First-principles data

When the (101) surface of Sr-Ag compound Sr2Ag (space group I4/mcm, #140) (d_slab = 15.8 Å) is calculated with HSE06, the calculated energy gap is 0.00 eV.